Computed values

HISS run on O vacancy with 2 N in place of 2 O beside it near the interface of orthorhombic Hf0.5Zr0.5O2(100) on amorphous SiO2, 0.7 Å into the orthorhombic Hf0.5Zr0.5O2 from interface 1 (remark: one site in one model; a lower state of another sort isn't counted; involves a charge at which two N have bonded as N2 or its anion; the defect moves or rebonds away from this site; includes a wider rearrangement of the stack; not checked against measurements) finished: passivation reaction energy (negative if exothermic) exchanging atoms with N2 molecules and O2 molecules (Fermi level at mid-gap of orthorhombic Hf0.5Zr0.5O2) = 6.37 eV